Computed values

Rh at the coincidence interface of Cu(111) with β-Si3N4(0001), one solute atom per 0.50 nm², matched at 9:1 surface cells, rotated by 0°, Si3N4 strained by -0.3% and -0.3%
functional: DFT-r2SCAN
remark: not checked against measurements; an idealized interface, with no sites tried inside the Si3N4; the conductor would break within itself first; the fracture surfaces are metastable
free-surface segregation energy from a substitutional site in bulk Cu (negative if bound) (solute on the Cu fracture surface): 0.07 eV